Calculated properties

a-InGaZnO4, O atom (neighbours Ga at 1.89 Å (which has 4 O), Ga at 1.91 Å (5 O), Zn at 2.02 Å (4 O); 2.48 Å from the defect) at interstitial H (charge -1; as H on metal; nearest metals Zn at 1.6 Å, Ga at 1.7 Å, Zn at 3.0 Å, Zn at 3.2 Å and Ga at 3.3 Å) by LAK on r2SCAN geometries (remark: such values missed their lab check; a learned potential made the glass; usually not the lowest form at this charge) → C_Q(¹⁷O) 5.31 MHz, quadrupolar asymmetry 0.11